Calculated properties

With r2SCAN+rVV10, we obtain for the reaction Mg-O + NH3 → Mg-NH2 + H-O of one molecule with one Mg-O bond in amorphous MgSiO3 (at one 2.09 Å bond picked as typical, with the attacked Mg bonded to 5 O, and the leaving O to 1 Si and 3 Mg at angles of 91°, 95° and 104° to the bond, with the molecule beside it, before it reacts) (remark: a learned potential made the glass; other bonds change too) a Bader atomic charge Q of the attacked magnesium centre of 1.69 e, a Bader effective charge of the departing O atom of -1.65 e, a Bader charge of the nitrogen from the molecule of -1.46 e and a Bader charge of the transferred hydrogen of 0.44 e.